Calculated properties

[r²SCAN] Ba2IrIn6 (space group P-3m1): plasma frequency ω_p = 3.22 eV, rms electron group velocity at E_F = 4.58 ×10⁵ m/s, ρ_0 × λ = 24.0 ×10⁻¹⁶ Ω m², min. plasma freq. = 3.16 eV, maximum plasma energy ħω_p = 3.34 eV, product of resistivity and electron mean free path along the most favourable axis = 20.9 ×10⁻¹⁶ Ω m²
[r²SCAN] Rh4Zn3Ge (space group P4/mmm): Rh–Ge nearest-neighbor distance = 2.57 Å, Rh–Zn nearest-neighbor distance = 2.57 Å
[r²SCAN] BaAgAu10 (space group Pmmm): Fermi-level DOS projected onto Ba 5d orbitals (per eV per Ba atom) = 0.33, Fermi-level DOS projected onto Ag 4d orbitals (per eV per Ag atom) = 0.013, Fermi-level DOS projected onto Au 5d orbitals (per eV per Au atom) = 0.068
[r²SCAN] Ba2Sn3Ge (space group Pmm2): color coordinate L* = 71, color coordinate a* = -1, CIELAB yellow-blue coordinate b* = -1, chroma in the CIE L*a*b* colour space = 2